First-principles data

r2SCAN+rVV10 predicts that the reaction Hf(NMe2)4 → C8H23HfN4* + H* (by C-H scission; Hf(NMe2)4 = tetrakis(dimethylamido)hafnium) at a full inhibitor layer of acetylacetone (enol) (bound by Hacac → C5H7O2* + ½ H2; 2.7 per nm²) on W(110) (clean surface) (1.48 nm² cell) (remark: an unconfirmed saddle) has a Bader net atomic charge of the reacting W at the saddle point of 0.18 e, a Bader net atomic charge of the reacting C at the saddle point of 0.50 e and a Bader net atomic charge of the reacting H at the saddle point of -0.31 e.